transition-state theory on optB88-vdW//r2SCAN+rVV10 gives the reaction O-H* + Ru(EtCp)2 → O-Ru(EtCp)* + EtCpH (Ru(EtCp)2 = bis(ethylcyclopentadienyl)ruthenium) at a full inhibitor layer of aniline (bound by aniline + OH* → C6H6N* + H2O; 3.9 per nm²), less one molecule per cell, on amorphous Ta2O5 with 4.7 OH per 100 Å² of surface (1.27 nm² cell, gas at 10 Pa) (remark: not checked against measurements; from a constrained structure, not a true saddle; one patch of a glass that a learned potential made; the slab has a lower form; with estimated vibrations) a log10 of the back-reaction rate constant in s⁻¹ at 250 °C of 11.7.
scalar-relativistic r2SCAN predicts that the isolated neutral Ga–Tc diatomic system (lowest electronic state found, positive if the Tc end is positive) has a μ(R = 1.3 Å) of 2.29 D, a μ(R = 1.4 Å) of 2.37 D, a μ(R = 1.5 Å) of 0.07 D, a μ(R = 1.6 Å) of 0.21 D, a μ(R = 1.8 Å) of 0.40 D and a μ(R = 2 Å) of 0.52 D.